{"formula": "AlWMo2", "sg": "P2/m", "case": "+1.6% biaxial strain in the (100) plane", "xc": "PET-OMat-S (machine-learned potential)", "volume [Å³/atom]": 16.0}
{"formula": "rock-salt SnTe", "sg": "Fm-3m", "case": "-1% biaxial strain in the (001) plane", "xc": "GGA-PBEsol", "energy relative to the unstrained cell [meV/atom]": 2.835, "mean in-plane stress, positive in tension [GPa]": -1.489}
{"formula": "trigonal YLuO3", "sg": "P-3m1", "xc": "MACE-MPA-0 (machine-learned potential)", "remark": "without LO-TO splitting", "highest zone-center phonon [cm-1]": 572}
{"formula": "orthorhombic AlCoPtNi", "sg": "Pmmm", "case": "+2% uniaxial strain along [001]", "xc": "GGA-PBEsol", "longest distance from Al to its first shell of neighbours [Å]": 2.628, "mean transverse strain [%]": -0.703}
{"formula": "cubic Fe15Co", "sg": "Pm-3m", "xc": "GGA-PBE", "calculated band gap [eV]": 0.00}
{"formula": "Sr2TiSnO6", "sg": "P4mm", "case": "+0.75% biaxial strain in the (001) plane", "xc": "MACE-MPA-0 (machine-learned potential)", "volume [Å³/atom]": 13.3}
{"formula": "tetragonal Mn4Al6WO16", "sg": "I-4", "xc": "PBE+U", "largest spin moment on one atom [μB]": 4.620}
{"formula": "rhombohedral NbBSi2", "sg": "R3m", "case": "+3% biaxial strain in the (0001) plane", "xc": "PET-OMAD-S (machine-learned potential)", "energy relative to the unstrained cell [meV/atom]": 9.057, "mean in-plane stress, positive in tension [GPa]": 3.163}